Relaxed structures from a DFT study of an adlayer of atomic P on Al-terminated NiAl(100)

They can include metastable forms and reference structures, such as a clean host or a free molecule. Learned potentials proposed many of the starting structures, and made any amorphous part.

A slab (Al48Ni36P8), relaxed in rev-vdW-DF2 with the first 48 atoms held:
92
Lattice="10.3862 0 0 -3.9947 9.5872 0 0 0 25" pbc="T T F"
Al 1.997 0.4 6
Al 5.992 1.198 6
Al -0.399 1.997 6
Al 3.595 2.796 6
Al 7.59 3.595 6
Al 1.198 4.394 6
Al 5.193 5.193 6
Al -1.198 5.992 6
Al 2.796 6.791 6
Al 6.791 7.59 6
Al 0.399 8.389 6
Al 4.394 9.188 6
Ni 0 0 7.44
Ni 3.995 0.799 7.44
Ni 7.989 1.598 7.44
Ni 1.598 2.397 7.44
Ni 5.593 3.196 7.44
Ni -0.799 3.995 7.44
Ni 3.196 4.794 7.44
Ni 7.19 5.593 7.44
Ni 0.799 6.392 7.44
Ni 4.794 7.19 7.44
Ni -1.598 7.989 7.44
Ni 2.397 8.788 7.44
Al 1.997 0.4 8.881
Al 5.992 1.198 8.881
Al -0.399 1.997 8.881
Al 3.595 2.796 8.881
Al 7.59 3.595 8.881
Al 1.198 4.394 8.881
Al 5.193 5.193 8.881
Al -1.198 5.992 8.881
Al 2.796 6.791 8.881
Al 6.791 7.59 8.881
Al 0.399 8.389 8.881
Al 4.394 9.188 8.881
Ni 0 0 10.321
Ni 3.995 0.799 10.321
Ni 7.989 1.598 10.321
Ni 1.598 2.397 10.321
Ni 5.593 3.196 10.321
Ni -0.799 3.995 10.321
Ni 3.196 4.794 10.321
Ni 7.19 5.593 10.321
Ni 0.799 6.392 10.321
Ni 4.794 7.19 10.321
Ni -1.598 7.989 10.321
Ni 2.397 8.788 10.321
Al 5.987 1.226 11.741
Al -0.384 1.984 11.743
Al 1.211 4.382 11.742
Al -1.222 6.002 11.743
Al 2.816 6.769 11.735
Al 0.377 8.393 11.733
Al 4.426 9.191 11.742
Al 1.985 0.385 11.774
Al 3.604 2.814 11.777
Al 7.566 3.611 11.752
Al 5.185 5.178 11.789
Al 6.802 7.595 11.785
Ni 2.413 8.799 13.015
Ni -0.803 3.99 13.1
Ni 0.801 6.392 13.104
Ni 4.002 0.791 13.17
Ni 8.004 1.625 13.168
Ni 1.605 2.398 13.233
Ni 4.794 7.192 13.189
Ni -1.583 7.966 13.25
Ni -0.009 0.023 13.261
Ni 5.61 3.185 13.266
Ni 3.145 4.792 13.265
Ni 7.193 5.583 13.304
Al 6.027 1.104 14.622
Al 2.749 6.887 14.606
Al 0.493 8.391 14.604
Al 4.292 9.185 14.623
Al 2 0.419 14.677
Al -0.435 2.061 14.666
Al 3.534 2.772 14.687
Al 7.641 3.579 14.703
Al 1.081 4.409 14.717
Al 5.197 5.193 14.697
Al -1.13 5.933 14.656
Al 6.789 7.552 14.702
P 5.555 2.991 15.941
P 3.111 4.976 15.933
P -1.426 8.007 15.937
P 6.204 9.558 15.939
P 2.384 8.782 16.117
P -0.163 5.23 16.832
P 0.15 3.002 16.867
P 8.492 3.842 16.996

A slab (Al48Ni36P8), relaxed in rev-vdW-DF2 with the first 48 atoms held:
92
Lattice="10.3862 0 0 -3.9947 9.5872 0 0 0 25" pbc="T T F"
Al 1.997 0.4 6
Al 5.992 1.198 6
Al -0.399 1.997 6
Al 3.595 2.796 6
Al 7.59 3.595 6
Al 1.198 4.394 6
Al 5.193 5.193 6
Al -1.198 5.992 6
Al 2.796 6.791 6
Al 6.791 7.59 6
Al 0.399 8.389 6
Al 4.394 9.188 6
Ni 0 0 7.44
Ni 3.995 0.799 7.44
Ni 7.989 1.598 7.44
Ni 1.598 2.397 7.44
Ni 5.593 3.196 7.44
Ni -0.799 3.995 7.44
Ni 3.196 4.794 7.44
Ni 7.19 5.593 7.44
Ni 0.799 6.392 7.44
Ni 4.794 7.19 7.44
Ni -1.598 7.989 7.44
Ni 2.397 8.788 7.44
Al 1.997 0.4 8.881
Al 5.992 1.198 8.881
Al -0.399 1.997 8.881
Al 3.595 2.796 8.881
Al 7.59 3.595 8.881
Al 1.198 4.394 8.881
Al 5.193 5.193 8.881
Al -1.198 5.992 8.881
Al 2.796 6.791 8.881
Al 6.791 7.59 8.881
Al 0.399 8.389 8.881
Al 4.394 9.188 8.881
Ni 0 0 10.321
Ni 3.995 0.799 10.321
Ni 7.989 1.598 10.321
Ni 1.598 2.397 10.321
Ni 5.593 3.196 10.321
Ni -0.799 3.995 10.321
Ni 3.196 4.794 10.321
Ni 7.19 5.593 10.321
Ni 0.799 6.392 10.321
Ni 4.794 7.19 10.321
Ni -1.598 7.989 10.321
Ni 2.397 8.788 10.321
Al -0.398 2.006 11.728
Al 7.577 3.584 11.746
Al 1.221 4.399 11.735
Al -1.197 6.009 11.723
Al 2.784 6.78 11.749
Al 6.799 7.595 11.733
Al 4.378 9.179 11.728
Al 2.012 0.401 11.764
Al 5.965 1.204 11.785
Al 3.617 2.795 11.809
Al 5.186 5.16 11.776
Al 0.398 8.408 11.77
Ni 10.358 0.031 13.105
Ni 8.003 1.564 13.142
Ni -0.786 4.026 13.087
Ni 4.791 7.183 13.123
Ni 1.567 2.416 13.195
Ni 3.147 4.787 13.245
Ni 7.227 5.585 13.203
Ni 0.776 6.392 13.214
Ni -1.593 7.969 13.207
Ni 2.39 8.785 13.178
Ni 3.973 0.795 13.3
Ni 5.666 3.186 13.303
Al 1.837 0.379 14.622
Al -1.185 6.005 14.645
Al 2.796 6.816 14.599
Al 6.772 7.573 14.564
Al 4.426 9.151 14.614
Al 6.029 1.133 14.72
Al -0.421 2.016 14.683
Al 3.602 2.831 14.74
Al 7.818 3.601 14.66
Al 1.133 4.385 14.668
Al 5.266 5.256 14.656
Al 0.393 8.367 14.694
P 5.876 3.207 15.898
P 3.664 0.75 15.97
P 3.265 4.958 15.969
P 2.517 8.702 16.034
P 6.329 9.426 16.058
P 8.93 2.926 16.837
P -1.262 5.151 16.939
P 0.563 3.904 16.973

A slab (Al48Ni36P10), relaxed in rev-vdW-DF2 with the first 48 atoms held:
94
Lattice="10.3862 0 0 -3.9947 9.5872 0 0 0 25" pbc="T T F"
Al 1.997 0.4 6
Al 5.992 1.198 6
Al -0.399 1.997 6
Al 3.595 2.796 6
Al 7.59 3.595 6
Al 1.198 4.394 6
Al 5.193 5.193 6
Al -1.198 5.992 6
Al 2.796 6.791 6
Al 6.791 7.59 6
Al 0.399 8.389 6
Al 4.394 9.188 6
Ni 0 0 7.44
Ni 3.995 0.799 7.44
Ni 7.989 1.598 7.44
Ni 1.598 2.397 7.44
Ni 5.593 3.196 7.44
Ni -0.799 3.995 7.44
Ni 3.196 4.794 7.44
Ni 7.19 5.593 7.44
Ni 0.799 6.392 7.44
Ni 4.794 7.19 7.44
Ni -1.598 7.989 7.44
Ni 2.397 8.788 7.44
Al 1.997 0.4 8.881
Al 5.992 1.198 8.881
Al -0.399 1.997 8.881
Al 3.595 2.796 8.881
Al 7.59 3.595 8.881
Al 1.198 4.394 8.881
Al 5.193 5.193 8.881
Al -1.198 5.992 8.881
Al 2.796 6.791 8.881
Al 6.791 7.59 8.881
Al 0.399 8.389 8.881
Al 4.394 9.188 8.881
Ni 0 0 10.321
Ni 3.995 0.799 10.321
Ni 7.989 1.598 10.321
Ni 1.598 2.397 10.321
Ni 5.593 3.196 10.321
Ni -0.799 3.995 10.321
Ni 3.196 4.794 10.321
Ni 7.19 5.593 10.321
Ni 0.799 6.392 10.321
Ni 4.794 7.19 10.321
Ni -1.598 7.989 10.321
Ni 2.397 8.788 10.321
Al 1.988 0.365 11.736
Al 3.606 2.824 11.742
Al 1.196 4.375 11.739
Al 5.165 5.171 11.736
Al -1.216 5.983 11.739
Al 2.796 6.784 11.723
Al 6.813 7.611 11.742
Al 0.393 8.386 11.723
Al 6.015 1.227 11.763
Al -0.41 1.992 11.774
Al 7.589 3.583 11.774
Al 4.411 9.22 11.763
Ni 3.978 0.834 13.097
Ni 1.627 2.331 13.104
Ni 7.119 5.594 13.104
Ni 4.833 7.189 13.097
Ni 2.397 8.789 13.09
Ni -0.792 4.005 13.173
Ni 3.139 4.822 13.244
Ni 0.774 6.354 13.171
Ni -1.55 7.948 13.245
Ni 0.004 0.012 13.28
Ni 8.027 1.654 13.275
Ni 5.602 3.204 13.28
Al 2.041 0.352 14.622
Al 5.936 1.141 14.646
Al 3.587 2.794 14.606
Al 1.2 4.385 14.626
Al 5.133 5.215 14.622
Al -1.208 5.99 14.626
Al 2.78 6.854 14.563
Al 6.792 7.581 14.606
Al 0.463 8.398 14.565
Al 4.363 9.115 14.645
Al -0.286 2.023 14.757
Al 7.57 3.71 14.758
P 7.981 1.585 15.916
P 0.86 3.182 16.635
P 8.198 5.214 16.635
P 4.924 0.016 16.705
P 3.713 7.747 16.704
P 1.483 7.42 16.834
P 2.693 0.282 16.936
P 2.974 2.513 16.918
P 4.817 5.789 16.936
P 6.768 6.907 16.918

A slab (Al48Ni36P10), relaxed in rev-vdW-DF2 with the first 48 atoms held:
94
Lattice="10.3862 0 0 -3.9947 9.5872 0 0 0 25" pbc="T T F"
Al 1.997 0.4 6
Al 5.992 1.198 6
Al -0.399 1.997 6
Al 3.595 2.796 6
Al 7.59 3.595 6
Al 1.198 4.394 6
Al 5.193 5.193 6
Al -1.198 5.992 6
Al 2.796 6.791 6
Al 6.791 7.59 6
Al 0.399 8.389 6
Al 4.394 9.188 6
Ni 0 0 7.44
Ni 3.995 0.799 7.44
Ni 7.989 1.598 7.44
Ni 1.598 2.397 7.44
Ni 5.593 3.196 7.44
Ni -0.799 3.995 7.44
Ni 3.196 4.794 7.44
Ni 7.19 5.593 7.44
Ni 0.799 6.392 7.44
Ni 4.794 7.19 7.44
Ni -1.598 7.989 7.44
Ni 2.397 8.788 7.44
Al 1.997 0.4 8.881
Al 5.992 1.198 8.881
Al -0.399 1.997 8.881
Al 3.595 2.796 8.881
Al 7.59 3.595 8.881
Al 1.198 4.394 8.881
Al 5.193 5.193 8.881
Al -1.198 5.992 8.881
Al 2.796 6.791 8.881
Al 6.791 7.59 8.881
Al 0.399 8.389 8.881
Al 4.394 9.188 8.881
Ni 0 0 10.321
Ni 3.995 0.799 10.321
Ni 7.989 1.598 10.321
Ni 1.598 2.397 10.321
Ni 5.593 3.196 10.321
Ni -0.799 3.995 10.321
Ni 3.196 4.794 10.321
Ni 7.19 5.593 10.321
Ni 0.799 6.392 10.321
Ni 4.794 7.19 10.321
Ni -1.598 7.989 10.321
Ni 2.397 8.788 10.321
Al 6.019 1.226 11.739
Al 3.597 2.8 11.727
Al 7.575 3.561 11.746
Al 1.19 4.399 11.736
Al 5.185 5.185 11.73
Al -1.182 6 11.734
Al 2.79 6.801 11.742
Al 0.405 8.373 11.725
Al 1.975 0.396 11.753
Al -0.408 1.975 11.777
Al 6.794 7.614 11.759
Al 4.409 9.204 11.777
Ni 4.027 0.776 13.1
Ni 1.61 2.41 13.112
Ni -0.846 3.984 13.142
Ni 7.204 5.582 13.07
Ni 4.797 7.178 13.136
Ni 2.386 8.845 13.106
Ni 5.542 3.199 13.241
Ni 3.193 4.81 13.204
Ni 0.803 6.38 13.241
Ni -1.577 8.012 13.18
Ni 8.03 1.589 13.325
Ni 6.359 9.581 13.282
Al 2.077 0.408 14.621
Al 5.97 1.219 14.626
Al 3.543 2.8 14.604
Al 7.579 3.611 14.615
Al 1.189 4.415 14.584
Al 5.234 5.21 14.588
Al -1.24 5.987 14.588
Al 2.809 6.792 14.596
Al 0.413 8.366 14.592
Al 6.831 7.452 14.679
Al -0.295 2.075 14.76
Al 4.291 9.124 14.773
P -3.956 9.496 15.914
P 0.471 3.566 16.641
P 3.231 7.869 16.641
P 3.152 1.337 16.698
P -2.196 6.274 16.844
P 2.66 3.464 16.915
P 5.963 5.787 16.851
P 1.112 8.494 16.889
P 5.359 1.129 16.952
P 7.488 4.171 16.965

A slab (Al48Ni36P10), relaxed in rev-vdW-DF2 with the first 48 atoms held:
94
Lattice="10.3862 0 0 -3.9947 9.5872 0 0 0 25" pbc="T T F"
Al 1.997 0.4 6
Al 5.992 1.198 6
Al -0.399 1.997 6
Al 3.595 2.796 6
Al 7.59 3.595 6
Al 1.198 4.394 6
Al 5.193 5.193 6
Al -1.198 5.992 6
Al 2.796 6.791 6
Al 6.791 7.59 6
Al 0.399 8.389 6
Al 4.394 9.188 6
Ni 0 0 7.44
Ni 3.995 0.799 7.44
Ni 7.989 1.598 7.44
Ni 1.598 2.397 7.44
Ni 5.593 3.196 7.44
Ni -0.799 3.995 7.44
Ni 3.196 4.794 7.44
Ni 7.19 5.593 7.44
Ni 0.799 6.392 7.44
Ni 4.794 7.19 7.44
Ni -1.598 7.989 7.44
Ni 2.397 8.788 7.44
Al 1.997 0.4 8.881
Al 5.992 1.198 8.881
Al -0.399 1.997 8.881
Al 3.595 2.796 8.881
Al 7.59 3.595 8.881
Al 1.198 4.394 8.881
Al 5.193 5.193 8.881
Al -1.198 5.992 8.881
Al 2.796 6.791 8.881
Al 6.791 7.59 8.881
Al 0.399 8.389 8.881
Al 4.394 9.188 8.881
Ni 0 0 10.321
Ni 3.995 0.799 10.321
Ni 7.989 1.598 10.321
Ni 1.598 2.397 10.321
Ni 5.593 3.196 10.321
Ni -0.799 3.995 10.321
Ni 3.196 4.794 10.321
Ni 7.19 5.593 10.321
Ni 0.799 6.392 10.321
Ni 4.794 7.19 10.321
Ni -1.598 7.989 10.321
Ni 2.397 8.788 10.321
Al 1.964 0.388 11.739
Al 3.629 2.809 11.739
Al 1.2 4.383 11.726
Al 5.195 5.157 11.739
Al -1.21 5.989 11.726
Al 2.8 6.792 11.716
Al 6.79 7.626 11.739
Al 0.399 8.392 11.716
Al 6.027 1.211 11.787
Al -0.431 1.981 11.791
Al 7.587 3.56 11.791
Al 4.393 9.225 11.787
Ni 3.968 0.811 13.102
Ni 1.633 2.384 13.084
Ni -0.793 4.003 13.131
Ni 7.164 5.62 13.084
Ni 0.784 6.37 13.125
Ni 4.816 7.17 13.102
Ni 3.192 4.813 13.18
Ni -1.579 7.993 13.18
Ni 2.371 8.75 13.179
Ni 10.344 0.027 13.339
Ni 5.634 3.166 13.338
Ni 8.002 1.616 13.508
Al 2.022 0.409 14.604
Al 3.576 2.822 14.595
Al 1.226 4.428 14.606
Al 5.193 5.218 14.604
Al -1.179 6.029 14.605
Al 2.801 6.779 14.572
Al 6.821 7.583 14.596
Al 0.386 8.39 14.573
Al 5.916 1.126 14.675
Al -0.297 2.055 14.718
Al 7.604 3.711 14.717
Al 4.356 9.089 14.674
P 0.641 3.305 16.598
P -1.987 5.057 16.598
P 4.885 0.25 16.819
P 3.942 7.794 16.813
P 2.688 0.674 16.922
P 2.821 2.875 16.881
P 5.183 5.933 16.922
P 2.173 6.457 16.894
P 7.163 6.904 16.88
P 0.331 7.689 16.893

A slab (Al48Ni36P10), relaxed in rev-vdW-DF2 with the first 48 atoms held:
94
Lattice="10.3862 0 0 -3.9947 9.5872 0 0 0 25" pbc="T T F"
Al 1.997 0.4 6
Al 5.992 1.198 6
Al -0.399 1.997 6
Al 3.595 2.796 6
Al 7.59 3.595 6
Al 1.198 4.394 6
Al 5.193 5.193 6
Al -1.198 5.992 6
Al 2.796 6.791 6
Al 6.791 7.59 6
Al 0.399 8.389 6
Al 4.394 9.188 6
Ni 0 0 7.44
Ni 3.995 0.799 7.44
Ni 7.989 1.598 7.44
Ni 1.598 2.397 7.44
Ni 5.593 3.196 7.44
Ni -0.799 3.995 7.44
Ni 3.196 4.794 7.44
Ni 7.19 5.593 7.44
Ni 0.799 6.392 7.44
Ni 4.794 7.19 7.44
Ni -1.598 7.989 7.44
Ni 2.397 8.788 7.44
Al 1.997 0.4 8.881
Al 5.992 1.198 8.881
Al -0.399 1.997 8.881
Al 3.595 2.796 8.881
Al 7.59 3.595 8.881
Al 1.198 4.394 8.881
Al 5.193 5.193 8.881
Al -1.198 5.992 8.881
Al 2.796 6.791 8.881
Al 6.791 7.59 8.881
Al 0.399 8.389 8.881
Al 4.394 9.188 8.881
Ni 0 0 10.321
Ni 3.995 0.799 10.321
Ni 7.989 1.598 10.321
Ni 1.598 2.397 10.321
Ni 5.593 3.196 10.321
Ni -0.799 3.995 10.321
Ni 3.196 4.794 10.321
Ni 7.19 5.593 10.321
Ni 0.799 6.392 10.321
Ni 4.794 7.19 10.321
Ni -1.598 7.989 10.321
Ni 2.397 8.788 10.321
Al 2.01 0.399 11.717
Al -0.416 1.976 11.737
Al 1.212 4.415 11.739
Al -1.212 5.986 11.723
Al 6.788 7.577 11.72
Al 0.413 8.405 11.718
Al 6.012 1.225 11.763
Al 3.62 2.821 11.784
Al 7.555 3.576 11.782
Al 5.167 5.164 11.764
Al 2.8 6.78 11.758
Al 4.394 9.199 11.759
Ni 4.027 0.812 13.124
Ni 1.608 2.39 13.095
Ni -0.83 3.984 13.108
Ni 7.141 5.582 13.126
Ni -1.575 7.987 13.126
Ni 0.761 6.453 13.17
Ni 4.805 7.175 13.158
Ni 2.4 8.794 13.157
Ni -3.959 9.534 13.175
Ni 7.973 1.612 13.255
Ni 3.199 4.806 13.282
Ni 5.583 3.186 13.386
Al 1.997 0.358 14.548
Al 1.055 4.377 14.523
Al -0.279 1.982 14.554
Al -1.18 6.025 14.565
Al 6.832 7.571 14.604
Al 6.007 1.166 14.702
Al 5.187 5.214 14.716
Al 2.713 6.867 14.685
Al 0.404 8.427 14.661
Al 4.479 9.134 14.655
Al 3.563 2.657 14.79
Al 7.613 3.735 14.801
P 8.234 1.668 15.914
P 2.897 4.715 15.889
P 2.423 1.36 16.608
P -1.81 5.154 16.631
P 5.533 0.204 16.917
P 7.395 7.019 16.888
P 4.45 8.067 16.887
P -0.526 9.01 16.869
P 5.397 6.055 16.989
P 2.288 7.678 16.975

A slab (Al48Ni36P12), relaxed in rev-vdW-DF2 with the first 48 atoms held:
96
Lattice="10.3862 0 0 -3.9947 9.5872 0 0 0 25" pbc="T T F"
Al 1.997 0.4 6
Al 5.992 1.198 6
Al -0.399 1.997 6
Al 3.595 2.796 6
Al 7.59 3.595 6
Al 1.198 4.394 6
Al 5.193 5.193 6
Al -1.198 5.992 6
Al 2.796 6.791 6
Al 6.791 7.59 6
Al 0.399 8.389 6
Al 4.394 9.188 6
Ni 0 0 7.44
Ni 3.995 0.799 7.44
Ni 7.989 1.598 7.44
Ni 1.598 2.397 7.44
Ni 5.593 3.196 7.44
Ni -0.799 3.995 7.44
Ni 3.196 4.794 7.44
Ni 7.19 5.593 7.44
Ni 0.799 6.392 7.44
Ni 4.794 7.19 7.44
Ni -1.598 7.989 7.44
Ni 2.397 8.788 7.44
Al 1.997 0.4 8.881
Al 5.992 1.198 8.881
Al -0.399 1.997 8.881
Al 3.595 2.796 8.881
Al 7.59 3.595 8.881
Al 1.198 4.394 8.881
Al 5.193 5.193 8.881
Al -1.198 5.992 8.881
Al 2.796 6.791 8.881
Al 6.791 7.59 8.881
Al 0.399 8.389 8.881
Al 4.394 9.188 8.881
Ni 0 0 10.321
Ni 3.995 0.799 10.321
Ni 7.989 1.598 10.321
Ni 1.598 2.397 10.321
Ni 5.593 3.196 10.321
Ni -0.799 3.995 10.321
Ni 3.196 4.794 10.321
Ni 7.19 5.593 10.321
Ni 0.799 6.392 10.321
Ni 4.794 7.19 10.321
Ni -1.598 7.989 10.321
Ni 2.397 8.788 10.321
Al 1.995 0.376 11.742
Al 3.607 2.818 11.737
Al 1.204 4.385 11.714
Al 5.173 5.182 11.742
Al -1.208 5.993 11.714
Al 2.809 6.802 11.725
Al 6.806 7.609 11.737
Al 0.405 8.405 11.725
Al 5.999 1.211 11.769
Al -0.408 1.964 11.75
Al 7.563 3.575 11.75
Al 4.403 9.199 11.768
Ni 3.983 0.833 13.137
Ni 1.626 2.373 13.102
Ni -0.811 3.976 13.074
Ni 7.158 5.609 13.102
Ni 0.799 6.392 13.093
Ni 4.83 7.193 13.137
Ni 7.975 1.577 13.228
Ni 3.14 4.842 13.221
Ni -1.531 7.957 13.221
Ni 2.385 8.771 13.203
Ni 5.563 3.219 13.284
Ni -3.962 9.569 13.283
Al 2.039 0.407 14.629
Al -0.328 2.029 14.623
Al 3.549 2.856 14.62
Al 7.591 3.673 14.623
Al 1.113 4.381 14.578
Al 5.185 5.234 14.629
Al -1.178 5.909 14.578
Al 2.779 6.796 14.617
Al 6.864 7.57 14.62
Al 0.411 8.374 14.617
Al 5.907 1.191 14.696
Al 4.42 9.107 14.696
P 8.01 1.63 15.878
P 0.586 3.025 16.735
P 8.161 4.902 16.733
P -0.011 5.175 16.794
P 4.919 0.589 16.913
P 2.827 3.067 16.917
P 7.338 6.986 16.916
P 4.248 7.965 16.913
P 2.694 0.838 16.958
P 5.332 6.005 16.958
P 2.389 6.765 16.99
P 0.533 7.999 16.99

A slab (Al48Ni36P12), relaxed in rev-vdW-DF2 with the first 48 atoms held:
96
Lattice="10.3862 0 0 -3.9947 9.5872 0 0 0 25" pbc="T T F"
Al 1.997 0.4 6
Al 5.992 1.198 6
Al -0.399 1.997 6
Al 3.595 2.796 6
Al 7.59 3.595 6
Al 1.198 4.394 6
Al 5.193 5.193 6
Al -1.198 5.992 6
Al 2.796 6.791 6
Al 6.791 7.59 6
Al 0.399 8.389 6
Al 4.394 9.188 6
Ni 0 0 7.44
Ni 3.995 0.799 7.44
Ni 7.989 1.598 7.44
Ni 1.598 2.397 7.44
Ni 5.593 3.196 7.44
Ni -0.799 3.995 7.44
Ni 3.196 4.794 7.44
Ni 7.19 5.593 7.44
Ni 0.799 6.392 7.44
Ni 4.794 7.19 7.44
Ni -1.598 7.989 7.44
Ni 2.397 8.788 7.44
Al 1.997 0.4 8.881
Al 5.992 1.198 8.881
Al -0.399 1.997 8.881
Al 3.595 2.796 8.881
Al 7.59 3.595 8.881
Al 1.198 4.394 8.881
Al 5.193 5.193 8.881
Al -1.198 5.992 8.881
Al 2.796 6.791 8.881
Al 6.791 7.59 8.881
Al 0.399 8.389 8.881
Al 4.394 9.188 8.881
Ni 0 0 10.321
Ni 3.995 0.799 10.321
Ni 7.989 1.598 10.321
Ni 1.598 2.397 10.321
Ni 5.593 3.196 10.321
Ni -0.799 3.995 10.321
Ni 3.196 4.794 10.321
Ni 7.19 5.593 10.321
Ni 0.799 6.392 10.321
Ni 4.794 7.19 10.321
Ni -1.598 7.989 10.321
Ni 2.397 8.788 10.321
Al 1.993 0.384 11.741
Al 3.609 2.81 11.731
Al 1.186 4.391 11.713
Al 5.193 5.177 11.736
Al -1.2 5.994 11.723
Al 2.802 6.812 11.725
Al 6.798 7.597 11.747
Al 0.412 8.384 11.72
Al 6.013 1.219 11.756
Al -0.42 1.974 11.758
Al 7.558 3.572 11.752
Al 4.404 9.205 11.77
Ni 4.023 0.8 13.095
Ni 1.61 2.399 13.088
Ni -0.852 3.988 13.111
Ni 7.194 5.585 13.131
Ni 0.813 6.369 13.136
Ni 4.807 7.161 13.134
Ni 3.164 4.84 13.168
Ni -1.547 7.977 13.192
Ni 2.393 8.82 13.194
Ni -3.979 9.559 13.219
Ni 7.978 1.614 13.314
Ni 5.539 3.207 13.31
Al 2.096 0.443 14.618
Al -0.355 2.071 14.638
Al 3.521 2.804 14.604
Al 1.18 4.355 14.564
Al 5.161 5.22 14.618
Al -1.164 5.964 14.61
Al 2.775 6.822 14.619
Al 0.395 8.38 14.571
Al 5.961 1.203 14.667
Al 7.572 3.639 14.659
Al 6.896 7.51 14.655
Al 4.372 9.128 14.658
P 0.061 0.014 15.875
P 0.46 3.313 16.7
P 3.09 1.346 16.772
P 3.934 7.922 16.84
P 2.705 3.558 16.861
P -0.51 5.327 16.887
P 5.049 5.976 16.924
P 7.165 6.603 16.939
P 5.301 0.962 16.989
P 7.826 4.442 16.965
P 2.018 6.856 16.964
P 0.452 8.455 16.957

A slab (Al48Ni36P12), relaxed in rev-vdW-DF2 with the first 48 atoms held:
96
Lattice="10.3862 0 0 -3.9947 9.5872 0 0 0 25" pbc="T T F"
Al 1.997 0.4 6
Al 5.992 1.198 6
Al -0.399 1.997 6
Al 3.595 2.796 6
Al 7.59 3.595 6
Al 1.198 4.394 6
Al 5.193 5.193 6
Al -1.198 5.992 6
Al 2.796 6.791 6
Al 6.791 7.59 6
Al 0.399 8.389 6
Al 4.394 9.188 6
Ni 0 0 7.44
Ni 3.995 0.799 7.44
Ni 7.989 1.598 7.44
Ni 1.598 2.397 7.44
Ni 5.593 3.196 7.44
Ni -0.799 3.995 7.44
Ni 3.196 4.794 7.44
Ni 7.19 5.593 7.44
Ni 0.799 6.392 7.44
Ni 4.794 7.19 7.44
Ni -1.598 7.989 7.44
Ni 2.397 8.788 7.44
Al 1.997 0.4 8.881
Al 5.992 1.198 8.881
Al -0.399 1.997 8.881
Al 3.595 2.796 8.881
Al 7.59 3.595 8.881
Al 1.198 4.394 8.881
Al 5.193 5.193 8.881
Al -1.198 5.992 8.881
Al 2.796 6.791 8.881
Al 6.791 7.59 8.881
Al 0.399 8.389 8.881
Al 4.394 9.188 8.881
Ni 0 0 10.321
Ni 3.995 0.799 10.321
Ni 7.989 1.598 10.321
Ni 1.598 2.397 10.321
Ni 5.593 3.196 10.321
Ni -0.799 3.995 10.321
Ni 3.196 4.794 10.321
Ni 7.19 5.593 10.321
Ni 0.799 6.392 10.321
Ni 4.794 7.19 10.321
Ni -1.598 7.989 10.321
Ni 2.397 8.788 10.321
Al 1.982 0.392 11.717
Al 3.622 2.81 11.741
Al 1.203 4.389 11.721
Al 5.195 5.163 11.747
Al -1.211 5.99 11.717
Al 2.798 6.789 11.711
Al 6.794 7.604 11.721
Al 0.398 8.389 11.706
Al 6.022 1.217 11.79
Al -0.424 1.994 11.766
Al 7.58 3.57 11.796
Al 4.388 9.211 11.769
Ni 3.981 0.793 13.101
Ni 1.607 2.387 13.088
Ni -0.781 4.031 13.134
Ni 7.18 5.615 13.107
Ni 0.777 6.374 13.12
Ni 4.812 7.183 13.118
Ni 3.168 4.824 13.19
Ni -1.578 7.989 13.163
Ni 2.357 8.741 13.175
Ni -3.99 9.582 13.228
Ni 8.037 1.598 13.318
Ni 5.586 3.195 13.306
Al 2.024 0.379 14.564
Al 3.46 2.805 14.613
Al 5.157 5.295 14.65
Al -1.159 6.061 14.623
Al 2.776 6.792 14.596
Al 6.84 7.589 14.573
Al 0.38 8.395 14.589
Al 5.941 1.039 14.732
Al -0.248 2.013 14.71
Al 1.207 4.453 14.659
Al 4.398 9.039 14.681
Al 7.687 3.721 14.784
P 5.523 3.172 15.79
P 8.099 1.482 15.883
P 0.514 3.308 16.624
P -1.981 5.197 16.638
P 4.813 0.154 16.878
P 2.638 0.721 16.871
P 2.664 2.937 16.944
P 2.031 6.404 16.887
P 7.054 6.979 16.871
P 0.17 7.619 16.882
P 3.773 7.799 16.859
P 5.07 5.998 17.011
